Calculated properties

[LDA] tungsten selenide WSe2, V(W)⁰ center in a sheet, 36 atoms per supercell (remark: doubtful: the moment doesn't fit the electron count, so bands are partly filled on this k-mesh): total spin moment ms of the cell = 1.454 Bohr magnetons, maximum atom-resolved spin moment = 0.088 Bohr magnetons
[r²SCAN+rVV10] brucite H2MgO2, V(H)⁰ center, 45 atoms per supercell: total spin moment ms of the cell = 1 Bohr magnetons, maximum atom-resolved spin moment = 0.776 Bohr magnetons
[r²SCAN+rVV10] β-Si3N4 in P63/m, Sb(Si) center, on 1 of 12 sublattice sites (remark: doubtful): total spin moment ms of the cell = 0.333 Bohr magnetons, maximum atom-resolved spin moment = 0.070 Bohr magnetons
[r²SCAN] ordered Mg0.4Zn0.6S in Cm, V(Zn)⁰ center (site 2 of 3), 30 atoms per supercell: total spin moment ms of the cell = 2 Bohr magnetons, maximum atom-resolved spin moment = 0.317 Bohr magnetons
[PBE] aluminum indium gallium nitride Al3InGa2N6 in P1, V(Ga)⁰ center (site 2 of 2), 36 atoms per supercell: total spin moment ms of the cell = 3 Bohr magnetons, maximum atom-resolved spin moment = 0.464 Bohr magnetons
[PBE+U] lithium cadmium manganese oxide Li2CdMn3O8 in R-3m, Pd(Li) center, on 1 of 4 sublattice sites: total spin moment ms of the cell = 19 Bohr magnetons, maximum atom-resolved spin moment = 3.224 Bohr magnetons
[PBE] CuAu-ordered Ga2PAs in P-4m2, neutral H interstitial, 32-atom cell (remark: doubtful): total spin moment ms of the cell = 0.243 Bohr magnetons, maximum atom-resolved spin moment = 0.042 Bohr magnetons
[PBE] SnSi4C5 in P3m1, P substituting for C (site 3 of 5), 1 in 15 (remark: doubtful): total spin moment ms of the cell = 0.185 Bohr magnetons, maximum atom-resolved spin moment = 0.005 Bohr magnetons
[PBE+D3(BJ)] molybdenite (MoS2) in P63/mmc, Bi(Mo) center, on 1 of 8 sublattice sites (remark: doubtful): total spin moment ms of the cell = 0.081 Bohr magnetons, maximum atom-resolved spin moment = 0.018 Bohr magnetons
[PBEsol] ordered In0.5Al0.5N in P3m1, Fe(Al) center, 1 in every 9, with +1.6% equibiaxial strain parallel to (0001) in the ordered crystal's frame: total spin moment ms of the cell = 5.001 Bohr magnetons, maximum atom-resolved spin moment = 3.714 Bohr magnetons
[PBEsol] CaCl2-type GeO2, N(O) center, biaxial ε∥ = -1% on (100), doping level 1/16: total spin moment ms of the cell = 1 Bohr magnetons
[PBEsol] ordered Mg0.75Zn0.25O in R-3m, F(O) center (next to 3 Mg and 3 Zn), on 1 of 16 sublattice sites (remark: doubtful): total spin moment ms of the cell = 0.114 Bohr magnetons, maximum atom-resolved spin moment = 0.007 Bohr magnetons
[r²SCAN+D3(BJ)] B1 MgO, Cu(Mg) center, on 1 of 16 sublattice sites: total spin moment ms of the cell = 1 Bohr magnetons, maximum atom-resolved spin moment = 0.644 Bohr magnetons
[PBE+D3(BJ)] ordered WSe1.25S0.75 in Cm, Bi(Se) center (site 3 of 5), on 1 of 10 sublattice sites (remark: doubtful: the moment doesn't fit the electron count, so bands are partly filled on this k-mesh): total spin moment ms of the cell = 0.752 Bohr magnetons, maximum atom-resolved spin moment = 0.083 Bohr magnetons
[PBE+U] delafossite CuAlO2 in R-3m, Mn(Cu) center, on 1 of 7 sublattice sites: total spin moment ms of the cell = 4 Bohr magnetons, maximum atom-resolved spin moment = 4.204 Bohr magnetons
[PBEsol] scandium indium aluminum nitride Sc3InAl2N6 in C2, V(Al)⁰ center (site 2 of 2), 36 atoms per supercell (remark: doubtful: the moment doesn't fit the electron count, so bands are partly filled on this k-mesh): total spin moment ms of the cell = 1.99 Bohr magnetons, maximum atom-resolved spin moment = 0.209 Bohr magnetons
[BLYP] ordered CdS0.5Se0.5 in P3m1, V(Cd)⁰ center (site 2 of 6), 36 atoms per supercell (remark: doubtful): total spin moment ms of the cell = 0.363 Bohr magnetons, maximum atom-resolved spin moment = 0.082 Bohr magnetons
[PBE] ordered In0.5Ga0.5N in P3m1, V(In)⁰ center (site 1 of 2), biaxially strained by +2.4% in the (0001) plane (ordered-cell indices), supercell of 32 atoms: total spin moment ms of the cell = 2.9 Bohr magnetons, maximum atom-resolved spin moment = 0.245 Bohr magnetons
[MS2] rhombohedral Cr2S3, Br(S) center, on 1 of 18 sublattice sites: total spin moment ms of the cell = 1 Bohr magnetons, maximum atom-resolved spin moment = 3.346 Bohr magnetons
[PW91] Cd5HgS3Te3 in P3m1, Bi(Te) center (site 2 of 3), on 1 of 9 sublattice sites (remark: doubtful: the moment doesn't fit the electron count, so bands are partly filled on this k-mesh): total spin moment ms of the cell = 0.608 Bohr magnetons, maximum atom-resolved spin moment = 0.139 Bohr magnetons
[r²SCAN] ordered Ge0.5Si0.5O2 in P-421m, V(Si)⁰ center, 24 atoms per supercell: total spin moment ms of the cell = 3.969 Bohr magnetons, maximum atom-resolved spin moment = 0.552 Bohr magnetons
[PBEsol] Ba2CaWO6 in I4/m, neutral Ca vacancy, 40-atom cell: total spin moment ms of the cell = 2 Bohr magnetons, maximum atom-resolved spin moment = 0.107 Bohr magnetons
[r²SCAN] BSbO4 in I41/amd, Mo substituting for Sb, 12.5% Mo: total spin moment ms of the cell = 1 Bohr magnetons
[PBE+rVV10L] MoSSe in P-3m1, Br substituting for S, 1 in 8 (remark: doubtful): total spin moment ms of the cell = 0.000 Bohr magnetons, maximum atom-resolved spin moment = 0.000 Bohr magnetons